{"compound": "CrNb3(PO4)6", "space_group": "R3, #146", "method": "r2SCAN+U", "elastic constant C15 [GPa]": -0.8}
{"compound": "La3Ge6N11", "space_group": "P4bm", "method": "r2SCAN", "average QTAIM atomic volume of La [Å^3]": 19.8, "average QTAIM atomic volume of Ge [Å^3]": 8.8, "average QTAIM atomic volume of N [Å^3]": 15.6}
{"compound": "GdSbAt6", "space_group": "C2", "method": "r2SCAN+rVV10", "abs(m_spin) on Gd (SOC) [μB]": 7.00, "total spin magnetic moment with spin-orbit coupling [μB per formula unit]": 6.99}
{"compound": "Y2RuRhGe2", "space_group": "Pmc21", "method": "r2SCAN", "Ru–Ge nearest-neighbor distance [Å]": 2.52, "Rh–Ge nearest-neighbor distance [Å]": 2.53, "Y–Ru nearest-neighbor distance [Å]": 2.95, "Y–Rh nearest-neighbor distance [Å]": 2.96}
{"compound": "Hf2GeSi", "space_group": "Amm2, #38", "method": "r2SCAN", "G-modulus [GPa]": 86.5, "elastic modulus (E) [GPa]": 218, "Poisson's coefficient ν": 0.26, "calculated density [g/cc]": 10.9, "bulk modulus [GPa]": 150, "universal anisotropy factor AU": 0.89}
{"compound": "Nb14AlSn", "space_group": "P4/mmm, #123", "method": "r2SCAN", "ε2 at 3 eV excluding the intraband (Drude) term": 19, "ε2 at 5 eV excluding the intraband (Drude) term": 16}
{"compound": "Sc4Mg3Hf", "space_group": "P4/mmm", "method": "r2SCAN", "DOS at the Fermi level [per eV per atom]": 0.81}
{"compound": "Sc8Fe2Pd", "space_group": "C2/m, #12", "method": "r2SCAN", "average QTAIM atomic volume of Sc [Å^3]": 15.1, "average QTAIM atomic volume of Fe [Å^3]": 34.9, "average QTAIM atomic volume of Pd [Å^3]": 39.4}
{"compound": "C36H30Br2MnO2P2", "space_group": "P1", "method": "r2SCAN+rVV10", "opposite-spin valence band edge below the VBM [eV]": 0.97, "spin splitting between the conduction band edges [eV]": 0.02}
{"compound": "Pd8SbP2", "space_group": "C2/m, #12", "method": "r2SCAN", "plasma frequency [eV]": 4.06, "√⟨v_F²⟩ [×10⁵ m/s]": 5.53, "interconnect figure of merit ρλ [×10⁻¹⁶ Ω m²]": 17.5, "minimum unscreened plasma frequency [eV]": 3.71, "ħω_p (max) [eV]": 4.37, "ρλ along the most favorable axis [×10⁻¹⁶ Ω m²]": 16.3}
{"compound": "RuRhPt2", "space_group": "Cm, #8", "method": "r2SCAN", "Ru 4d contribution to N(EF) in states per eV per Ru atom": 1.25, "Rh 4d contribution to N(EF) in states per eV per Rh atom": 1.13, "Pt 5d contribution to N(EF) in states per eV per Pt atom": 0.78}
{"compound": "Rb5PuO6", "space_group": "C2/m", "method": "r2SCAN", "K0 [GPa]": 36}